Simulation summary

rev-vdW-DF2 run on the reaction HCOOH* → HCOO* + H* on Ru(0001) precovered with 1.9 (Cp) per nm², 1.59 nm² cell (remark: this method missed its lab check on clean surfaces' barriers; any barrier to entering the layer is left out) finished: energy of the transition state relative to the gas-phase reactant = -0.62 eV
rev-vdW-DF2 run on the reaction Mo(CH2CHCH2)Cp(CO)2* → Mo(cyclo[CCHCHCHCH])(CH2CHCH2)(CO)2* + H* on Mo(111) (remark: this method missed its lab check) finished: energy of the transition state relative to the gas-phase reactant = -4.29 eV